Relaxed structures from a DFT study of interstitial H at the Al core of the 30° Shockley partial in AlAs (F-43m)

They can include metastable forms and reference structures, such as a clean host or a free molecule. Learned potentials proposed many of the starting structures, and made any amorphous part.

The defect in the dipole's cell (Al288As288H, charge +1), relaxed in r2SCAN:
577
Lattice="21.4726 -19.6914 0.9582 20.3661 19.6914 -0.876 0 0 16.0645" pbc="T T T"
As 12.512 9.418 -0.378
Al 14.85 10.224 -0.256
Al 28.766 10.237 -0.312
As 17.216 6.141 -0.206
As 24.184 6.132 -0.175
Al 26.494 6.947 -0.229
Al 19.541 6.951 -0.174
As 19.513 9.409 -0.188
As 26.464 9.403 -0.233
Al 21.834 10.222 -0.183
As 14.878 12.69 -0.234
Al 17.213 13.503 -0.156
Al 24.149 13.498 -0.178
Al 17.285 3.686 -0.139
Al 24.253 3.676 -0.117
As 21.835 12.681 -0.149
As 17.278 15.966 -0.065
As 24.171 15.957 -0.102
Al 15.237 0.417 0.038
Al 22.065 0.4 0.029
Al 19.614 16.804 -0.044
As 12.993 -0.46 0.125
Al 26.904 -2.865 0.223
Al 13.015 -2.923 0.28
As 29.335 -6.957 0.382
As 31.66 -3.609 0.369
Al 10.743 -6.307 0.465
Al 31.663 -6.104 0.472
As 10.778 -3.896 0.47
As 8.4 -7.013 0.593
Al 6.103 -2.9 0.71
H 33.069 0.252 0.733
Al 34.019 -2.937 0.78
As 6.151 -0.427 0.849
Al 3.913 0.445 0.956
As 41.28 -0.423 1.068
Al 38.989 0.423 1.132
As 34.372 -0.457 1.177
As 4.237 2.888 1.206
Al 6.598 3.687 1.272
As 6.654 6.148 1.373
Al 34.557 3.762 1.473
As 34.586 6.205 1.508
As 32.243 3.036 1.64
Al 9 6.934 1.554
Al 11.346 10.26 1.608
As 11.44 2.82 1.663
As 13.706 6.139 1.707
Al 29.949 7.012 1.659
As 29.937 9.456 1.678
As 9.597 -0.614 1.756
Al 13.763 3.68 1.783
Al 27.716 3.686 1.834
As 20.706 6.133 1.842
As 27.661 6.144 1.774
Al 23.023 6.948 1.833
Al 16.039 6.953 1.789
As 16.022 9.414 1.764
As 22.992 9.405 1.821
Al 18.351 10.226 1.818
Al 25.306 10.218 1.783
As 25.299 12.674 1.813
As 30.067 -0.442 1.924
As 18.457 2.861 1.891
As 25.417 2.858 1.897
Al 20.774 3.677 1.904
As 18.366 12.687 1.853
Al 20.69 13.507 1.87
Al 23.062 16.803 1.933
As 23.253 -0.423 2.039
Al 25.555 0.403 2.005
As 20.742 15.968 1.955
As 16.304 -0.415 2.101
Al 11.787 0.405 2.053
Al 18.607 0.409 2.054
As 18.763 -16.81 2.208
Al 21.083 -15.981 2.168
As 21.145 -13.523 2.246
As 21.079 -3.692 2.18
Al 16.437 -2.871 2.21
Al 23.395 -2.876 2.184
Al 16.532 -12.684 2.305
Al 23.47 -12.705 2.254
As 16.531 -10.232 2.332
As 23.492 -10.245 2.282
Al 18.846 -9.419 2.285
Al 25.819 -9.432 2.325
As 18.822 -6.963 2.268
As 25.811 -6.97 2.297
Al 21.139 -6.148 2.25
As 14.139 -3.706 2.308
As 28.096 -3.69 2.274
Al 30.419 -2.849 2.331
Al 14.181 -6.164 2.35
Al 28.138 -6.152 2.368
Al 9.564 -3.015 2.396
As 30.495 -10.278 2.468
Al 11.893 -9.448 2.465
As 11.88 -7.002 2.497
As 32.837 -6.948 2.513
Al 32.058 0.774 2.5
Al 7.239 -6.205 2.613
Al 35.182 -6.168 2.72
As 7.254 -3.755 2.667
Al 7.501 0.416 2.735
As 35.232 -3.694 2.803
Al 37.59 -2.887 2.9
As 2.844 -0.424 2.973
Al 0.556 0.422 3.031
As 37.757 -0.418 3.089
Al 35.489 0.476 3.308
As 7.819 2.826 3.265
As 35.663 2.918 3.464
Al 33.434 7.003 3.543
Al 10.189 3.592 3.605
As 10.182 6.076 3.59
As 12.512 9.416 3.639
Al 31.132 3.845 3.697
As 31.102 6.269 3.666
Al 12.511 6.939 3.693
Al 28.777 10.247 3.701
As 14.943 2.857 3.831
As 28.887 2.859 3.831
As 17.211 6.133 3.811
As 24.19 6.135 3.839
Al 19.537 6.948 3.844
Al 26.499 6.96 3.785
As 19.515 9.408 3.827
As 26.47 9.415 3.781
Al 14.847 10.233 3.759
Al 21.837 10.225 3.833
As 14.867 12.703 3.784
Al 24.165 13.508 3.837
As 21.946 2.857 3.92
Al 17.275 3.675 3.881
Al 24.252 3.679 3.897
As 21.847 12.687 3.866
Al 17.202 13.511 3.859
As 24.219 15.973 3.911
As 26.678 -0.426 4.05
Al 22.091 0.403 4.036
Al 28.971 0.381 3.982
As 17.254 15.976 3.951
Al 19.59 16.804 3.971
As 19.794 -0.42 4.054
Al 15.083 0.409 4.076
As 22.225 -16.809 4.17
Al 17.623 -15.975 4.234
Al 24.556 -15.98 4.179
As 17.607 -3.695 4.213
As 24.572 -3.698 4.215
Al 19.913 -2.874 4.18
As 12.746 -0.428 4.19
As 17.67 -13.517 4.301
As 24.628 -13.521 4.266
Al 19.989 -12.699 4.262
Al 26.961 -12.708 4.329
As 20.002 -10.24 4.291
As 26.995 -10.243 4.346
Al 22.323 -9.425 4.287
As 15.354 -6.973 4.342
As 22.305 -6.967 4.267
Al 17.662 -6.151 4.278
Al 24.629 -6.156 4.292
Al 12.957 -2.882 4.301
Al 26.892 -2.875 4.251
As 13.07 -10.25 4.442
Al 15.376 -9.425 4.352
As 29.343 -6.95 4.4
As 31.703 -3.596 4.395
Al 29.33 -9.428 4.452
Al 10.688 -6.147 4.489
Al 31.672 -6.091 4.491
As 10.645 -3.657 4.501
As 8.394 -6.992 4.608
Al 6.175 -2.898 4.721
Al 34.077 -2.867 4.828
As 6.437 -0.433 4.815
Al 4.097 0.414 4.941
As 41.196 -0.422 5.08
Al 38.901 0.418 5.15
Al 32.275 0.671 5.053
As 4.268 2.871 5.212
As 34.411 -0.451 5.289
Al 6.616 3.677 5.27
As 6.663 6.141 5.377
Al 34.564 3.786 5.511
As 34.592 6.224 5.54
Al 9.004 6.934 5.563
Al 11.346 10.262 5.624
As 11.396 2.79 5.704
As 32.276 3.027 5.68
As 13.694 6.121 5.727
Al 29.943 7.023 5.695
As 29.935 9.464 5.698
Al 13.74 3.655 5.809
Al 27.708 3.689 5.827
As 27.656 6.148 5.786
Al 16.03 6.944 5.803
Al 23.025 6.946 5.848
As 16.018 9.408 5.775
As 22.992 9.402 5.837
Al 18.348 10.224 5.83
Al 25.305 10.214 5.8
As 25.294 12.668 5.834
As 18.462 2.861 5.904
As 25.41 2.859 5.909
Al 20.779 3.676 5.919
As 20.708 6.132 5.857
As 18.366 12.687 5.861
Al 20.69 13.508 5.879
Al 23.065 16.809 5.932
As 30.246 -0.377 5.985
Al 18.621 0.408 6.037
Al 25.522 0.404 6.042
As 20.745 15.97 5.957
As 16.325 -0.421 6.053
As 23.228 -0.425 6.068
As 18.746 -16.815 6.227
Al 21.068 -15.982 6.186
As 21.075 -3.693 6.204
Al 16.438 -2.876 6.209
Al 23.39 -2.878 6.205
As 21.139 -13.522 6.263
Al 16.537 -12.676 6.328
Al 23.463 -12.698 6.272
As 23.491 -10.239 6.298
Al 18.848 -9.416 6.306
Al 25.82 -9.425 6.344
As 18.821 -6.96 6.291
As 25.818 -6.962 6.313
Al 21.137 -6.149 6.27
As 14.14 -3.713 6.285
As 28.117 -3.672 6.288
Al 30.444 -2.812 6.336
Al 11.657 0.391 6.272
As 16.533 -10.225 6.355
Al 11.893 -9.452 6.45
As 11.882 -7.007 6.443
Al 14.185 -6.169 6.35
Al 28.147 -6.138 6.384
As 30.496 -10.279 6.481
As 32.836 -6.948 6.531
Al 7.235 -6.218 6.641
Al 9.537 -3.012 6.633
Al 35.178 -6.163 6.75
As 7.232 -3.771 6.721
As 35.228 -3.698 6.851
Al 37.581 -2.88 6.932
As 2.864 -0.414 6.912
Al 0.565 0.422 6.991
Al 7.37 0.441 6.956
As 37.77 -0.42 7.166
As 9.541 -0.606 7.255
Al 35.48 0.443 7.326
As 7.781 2.86 7.301
As 35.669 2.899 7.485
Al 10.166 3.61 7.635
As 10.173 6.088 7.609
Al 33.423 7.018 7.566
Al 31.108 3.778 7.696
As 31.108 6.223 7.678
Al 12.508 6.942 7.709
As 12.513 9.418 7.654
Al 28.767 10.238 7.722
As 14.965 2.859 7.843
As 28.848 2.887 7.841
As 17.217 6.141 7.824
Al 26.495 6.947 7.805
As 19.514 9.409 7.841
As 26.464 9.403 7.799
Al 14.85 10.226 7.774
Al 21.834 10.223 7.848
As 14.878 12.691 7.797
Al 29.009 0.439 7.942
As 21.944 2.855 7.94
Al 17.285 3.686 7.893
Al 24.253 3.676 7.917
As 24.185 6.131 7.858
Al 19.541 6.951 7.858
As 21.835 12.682 7.881
Al 17.211 13.507 7.873
Al 24.149 13.498 7.853
As 24.171 15.957 7.927
As 26.718 -0.415 8.04
As 17.278 15.968 7.96
Al 19.612 16.805 7.984
As 19.757 -0.416 8.079
Al 15.238 0.417 8.07
Al 22.065 0.4 8.062
As 22.229 -16.811 8.175
Al 24.562 -15.984 8.182
As 17.589 -3.689 8.232
As 24.581 -3.693 8.229
Al 19.899 -2.871 8.198
As 12.993 -0.46 8.158
Al 17.613 -15.979 8.257
As 17.673 -13.52 8.321
As 24.63 -13.524 8.272
Al 19.989 -12.699 8.281
Al 26.966 -12.719 8.339
As 20.006 -10.24 8.308
Al 22.326 -9.424 8.305
As 22.311 -6.965 8.283
Al 24.633 -6.151 8.307
Al 17.651 -6.146 8.297
Al 13.015 -2.923 8.313
Al 26.902 -2.865 8.26
As 26.996 -10.251 8.36
Al 15.364 -9.418 8.371
As 15.338 -6.963 8.363
As 29.34 -6.955 8.416
As 31.692 -3.603 8.409
As 13.048 -10.222 8.462
Al 29.329 -9.432 8.466
Al 10.743 -6.308 8.498
Al 31.668 -6.09 8.507
As 10.778 -3.896 8.502
As 8.401 -7.013 8.626
Al 6.103 -2.9 8.74
Al 34.046 -2.824 8.854
As 6.15 -0.427 8.877
Al 3.912 0.445 8.982
As 41.282 -0.423 9.09
Al 38.987 0.414 9.153
As 4.237 2.888 9.236
As 34.208 -0.378 9.26
Al 6.598 3.687 9.303
As 6.654 6.148 9.404
Al 34.544 3.758 9.519
As 34.586 6.204 9.549
Al 9 6.934 9.585
Al 11.346 10.261 9.64
As 11.44 2.819 9.696
As 32.239 3.023 9.68
As 13.706 6.138 9.739
Al 29.949 7.015 9.699
As 29.937 9.459 9.713
As 9.596 -0.614 9.787
Al 13.763 3.679 9.815
As 27.66 6.146 9.807
Al 16.039 6.951 9.819
As 16.023 9.411 9.793
Al 18.351 10.225 9.848
Al 25.306 10.218 9.815
As 25.298 12.675 9.845
As 18.457 2.862 9.923
As 25.417 2.858 9.93
Al 20.774 3.677 9.936
Al 27.716 3.687 9.869
As 20.706 6.133 9.874
Al 23.023 6.948 9.865
As 22.992 9.405 9.853
As 18.367 12.686 9.881
Al 20.69 13.506 9.9
As 30.081 -0.429 9.964
Al 25.554 0.403 10.043
As 20.743 15.967 9.984
Al 23.063 16.803 9.964
As 16.304 -0.414 10.133
As 23.251 -0.423 10.073
Al 11.786 0.405 10.085
Al 18.607 0.409 10.087
As 18.763 -16.816 10.239
Al 21.079 -15.983 10.199
As 21.077 -3.692 10.213
Al 16.438 -2.87 10.242
Al 23.393 -2.876 10.216
As 21.145 -13.524 10.278
Al 16.529 -12.684 10.341
Al 23.469 -12.706 10.286
As 23.491 -10.246 10.314
Al 18.846 -9.418 10.318
As 18.822 -6.962 10.301
As 25.81 -6.971 10.329
Al 21.138 -6.148 10.283
As 14.139 -3.705 10.341
As 28.095 -3.692 10.306
Al 30.415 -2.834 10.341
Al 32.212 0.67 10.338
As 16.532 -10.231 10.365
Al 25.818 -9.432 10.357
Al 14.18 -6.163 10.384
Al 28.137 -6.151 10.399
Al 9.564 -3.015 10.428
As 30.495 -10.279 10.5
Al 11.892 -9.446 10.502
As 11.879 -6.999 10.531
As 32.84 -6.949 10.545
Al 7.239 -6.205 10.645
As 7.253 -3.754 10.699
Al 35.184 -6.166 10.752
As 35.245 -3.702 10.836
Al 7.499 0.416 10.766
Al 37.599 -2.888 10.932
As 2.851 -0.424 11
As 37.822 -0.432 11.135
Al 0.566 0.422 11.053
Al 35.523 0.376 11.24
As 7.818 2.825 11.296
As 35.669 2.856 11.48
Al 10.188 3.591 11.637
As 10.181 6.075 11.622
Al 33.431 7.001 11.576
Al 31.139 3.829 11.717
As 31.102 6.26 11.701
Al 12.511 6.937 11.725
As 12.513 9.414 11.671
Al 28.776 10.248 11.735
As 17.211 6.133 11.843
Al 26.498 6.961 11.817
As 26.47 9.417 11.814
Al 14.849 10.224 11.79
As 14.873 12.69 11.81
As 14.943 2.857 11.863
As 28.887 2.861 11.864
Al 17.275 3.675 11.914
Al 24.251 3.679 11.929
As 24.189 6.136 11.872
Al 19.537 6.948 11.876
As 19.515 9.408 11.859
Al 21.836 10.225 11.866
As 21.846 12.688 11.898
Al 17.207 13.501 11.89
Al 24.164 13.509 11.87
As 24.218 15.974 11.944
Al 28.986 0.385 12.004
As 21.946 2.858 11.953
As 17.266 15.963 11.979
Al 19.598 16.8 12.003
As 19.793 -0.419 12.087
As 26.687 -0.423 12.083
Al 15.083 0.409 12.108
Al 22.091 0.403 12.07
As 22.226 -16.809 12.2
Al 24.557 -15.98 12.21
As 17.607 -3.695 12.246
As 24.571 -3.698 12.246
Al 19.913 -2.874 12.213
As 12.746 -0.427 12.222
Al 17.605 -15.989 12.26
As 17.67 -13.526 12.332
As 24.629 -13.521 12.297
Al 19.986 -12.703 12.294
As 20.001 -10.243 12.323
Al 22.322 -9.426 12.319
As 22.305 -6.967 12.299
Al 17.662 -6.151 12.311
Al 24.629 -6.156 12.323
Al 12.956 -2.882 12.333
Al 26.891 -2.871 12.278
Al 26.962 -12.708 12.361
As 26.996 -10.242 12.378
Al 15.375 -9.425 12.385
As 15.354 -6.973 12.375
As 29.345 -6.949 12.43
As 31.707 -3.591 12.412
As 13.069 -10.25 12.476
Al 29.331 -9.427 12.483
Al 10.688 -6.145 12.522
Al 31.673 -6.084 12.517
As 10.644 -3.655 12.533
As 8.393 -6.991 12.642
Al 6.175 -2.898 12.753
Al 34.086 -2.861 12.843
As 6.437 -0.432 12.847
Al 32.283 0.672 12.926
Al 4.097 0.414 12.974
As 41.237 -0.427 13.113
Al 38.955 0.418 13.163
As 4.267 2.871 13.244
As 34.423 -0.448 13.284
Al 6.615 3.677 13.302
As 6.663 6.141 13.409
Al 34.569 3.76 13.506
As 34.596 6.205 13.565
Al 9.004 6.933 13.594
As 11.395 2.79 13.737
As 32.284 2.999 13.695
Al 29.946 7.019 13.723
As 29.935 9.461 13.732
Al 11.345 10.261 13.654
Al 13.739 3.654 13.841
As 13.694 6.12 13.76
As 27.656 6.149 13.819
Al 16.03 6.942 13.836
As 16.019 9.406 13.809
Al 25.304 10.214 13.832
As 18.462 2.861 13.937
As 25.409 2.859 13.942
Al 27.707 3.691 13.85
As 20.708 6.133 13.89
Al 23.024 6.946 13.88
As 22.991 9.403 13.87
Al 18.349 10.221 13.864
As 18.367 12.684 13.896
As 25.293 12.669 13.867
Al 20.691 13.507 13.914
As 30.28 -0.362 14.001
Al 20.778 3.676 13.951
As 20.747 15.969 13.993
Al 23.067 16.809 13.967
As 16.324 -0.421 14.086
As 23.231 -0.425 14.101
Al 18.621 0.408 14.07
Al 25.526 0.402 14.07
Al 21.071 -15.981 14.216
As 21.075 -3.693 14.236
Al 16.438 -2.876 14.241
Al 23.39 -2.878 14.236
As 18.752 -16.814 14.253
As 21.141 -13.522 14.294
Al 23.465 -12.698 14.303
As 23.492 -10.238 14.33
Al 18.847 -9.418 14.337
As 18.821 -6.962 14.323
As 25.818 -6.962 14.345
Al 21.137 -6.149 14.302
As 14.14 -3.713 14.317
As 28.117 -3.671 14.315
Al 30.437 -2.795 14.336
Al 11.656 0.391 14.304
Al 16.536 -12.682 14.354
As 16.533 -10.229 14.386
Al 25.821 -9.425 14.375
Al 14.184 -6.169 14.383
Al 28.148 -6.138 14.412
As 30.496 -10.28 14.513
Al 11.892 -9.452 14.481
As 11.882 -7.007 14.476
As 32.836 -6.949 14.559
Al 7.234 -6.217 14.674
Al 9.536 -3.011 14.666
Al 35.184 -6.182 14.772
As 7.231 -3.77 14.754
As 35.242 -3.717 14.859
Al 37.598 -2.901 14.957
As 2.871 -0.415 14.951
Al 0.575 0.422 15.032
Al 7.368 0.441 14.99
As 37.848 -0.443 15.182
Al 35.598 0.443 15.233
As 9.54 -0.605 15.288
As 7.78 2.86 15.334
As 35.673 2.89 15.503
As 10.173 6.088 15.641
Al 33.425 7.011 15.583
Al 10.166 3.61 15.668
Al 31.108 3.764 15.693
As 31.112 6.211 15.706
Al 12.507 6.941 15.741
Al 29.019 0.443 15.941
As 14.965 2.859 15.876
As 28.848 2.888 15.869
As 21.944 2.855 15.972
As 19.757 -0.417 16.111
As 26.728 -0.414 16.07
As 22.23 -16.81 16.208
Al 24.563 -15.984 16.215
Al 19.899 -2.871 16.23
Al 17.621 -15.979 16.282
As 17.674 -13.52 16.349
As 24.63 -13.524 16.304
Al 19.991 -12.7 16.312
As 20.006 -10.241 16.34
Al 22.326 -9.424 16.336
As 22.311 -6.965 16.315
Al 24.635 -6.151 16.338
Al 17.651 -6.147 16.328
As 17.589 -3.689 16.264
As 24.583 -3.692 16.26
Al 26.966 -12.719 16.371
As 26.995 -10.252 16.392
Al 15.364 -9.421 16.401
As 15.338 -6.965 16.394
As 13.048 -10.228 16.491
Al 29.328 -9.435 16.498
